Calculated properties

[DFT-PBE] cubic pyrochlore Cd2Re2O7: spin magnetic moment of Re = 0.00 μB